First-principles data

r2SCAN+U run on AgFe(SeO3)2 (Pna21), (100) surface, ending in O over O, Se, O and Ag finished: site-projected magnetic moment of the outermost Fe atoms = 3.83 μ_B
r2SCAN+U run on Co4B6O13 (I-43m) finished: d_NN(B–O) = 1.47 Å, d_NN(Co–O) = 1.98 Å
r2SCAN+rVV10 with HSE06 band edges run on ordered Mg0.5Zn0.5Se (Cm), Mg self-interstitial (remark: further charges may be stable) finished: unpaired electron count at charge +2 = 0.00, unpaired electron count at charge +1 = 1
HSE06 run on zinc-blende ZnSe, pair made of a Zn vacancy defect and a Zn vacancy defect (remark: v_Zn–v_Zn(0) can rearrange into a lower defect; the host may rearrange around v_Zn–v_Zn(0); v_Zn–v_Zn can rearrange into a lower defect) finished: binding energy of the complex (positive = bound) for Vac_{Zn}^{0} + Vac_{Zn}^{0} -> (Vac_{Zn}-Vac_{Zn})^{0} = 1.40 eV
r²SCAN run on Zr2Co3Ir (R-3m), (10-11) surface, Co2Ir-terminated, with Zr beneath finished: work function = 4.8 eV
r²SCAN run on Ga0.733Mo0.267As (F-43m), randomly substituted solid solution finished: formation energy from the elements = -0.1 eV/atom
HSE06 run on Ca2NF (Fd-3m), Mn on Ca's site finished: transition level ε(2+/0) measured from the VBM = 1.13 eV, transition level ε(2+/0) measured down from the CBM = 1.86 eV, transition level ε(0/−) measured from the VBM = 1.87 eV, transition level ε(0/−) measured down from the CBM = 1.13 eV, transition level ε(−/2−) measured from the VBM = 2.38 eV, transition level ε(−/2−) measured down from the CBM = 0.61 eV
r²SCAN run on glaserite K3Na(SO4)2, (11-20) surface, terminated by 2 O, with K3NaS2O4 beneath finished: occupied surface-state level above the bulk VBM = 0.40 eV, lowest empty surface level below the bottom of the conduction band = 0.59 eV, tensile surface stress τ averaged over in-plane directions = 0.1 N/m
r2SCAN+rVV10 run on Rb2PtAs2 (Cmcm), (010) surface, ending in Rb over 2 As (remark: The ionisation energy lies outside the usual range, so it may be wrong) finished: tensile surface stress τ averaged over in-plane directions = 0.3 N/m
r²SCAN run on (Fe0.25Rh0.75)2MnAl (Fm-3m), randomly substituted solid solution finished: formation energy from the elements = -0.6 eV/atom
r²SCAN run on keatite (SiO2), (001) surface, terminated by half a layer of O, with half a layer of O, O, 3 Si, O, 2 O, 2 O, O, 3 Si, O, 2 O, 2 O, O, 3 Si, O and 2 O beneath finished: surface energy = 2.4 J/m² [experiment: SiO2 (amorphous): mean surface energy 0.259 J/m² (296 K, surface in air, HF solution calorimetry)]
r2SCAN with HSE06 band edges run on apatite-type Sr5V3O12F, F vacancy defect (remark: further charges may be stable) finished: unpaired electron count at charge +1 = 0.00, unpaired electron count at charge 0 = 1
r²SCAN run on θ-Al2O3, Ru hopping between interstitial positions, charge state +1, unpaired electrons: 1 finished: barrier to migration in the [0 1 0] direction = 0.50 eV, two-dimensional migration barrier ΔE_m in the (2 0 -1) plane (upper limit) = 2.43 eV, 3D migration energy E_m (upper bound) = 2.64 eV
r2SCAN with HSE06 band edges run on β-NaFeO2-type CdGeN2, Cd vacancy defect finished: ZPL (e⁻ capture at q = -1) = 0.90 eV, reorganization energy for electron capture by the q = -1 defect = 0.56 eV, average phonon energy ⟨ħω⟩ for electron trapping at a defect of charge -1 = 54 meV, lower limit on the Huang–Rhys factor for electron capture by a center of charge -1 = 10.3, classical CC-diagram barrier to nonradiative electron trapping by a defect of charge -1 = 0.05 eV
r2SCAN with HSE06 band edges run on CrVO4-type InPO4, H interstitial (remark: further charges may be stable) finished: unpaired electron count at charge +1 = 0.00, unpaired electron count at charge 0 = 1
HSE06 run on trigonal K2GeF6, Sr-for-K substitution finished: transition level ε(+/−) measured from the VBM = 7.04 eV, transition level ε(+/−) measured down from the CBM = 1.71 eV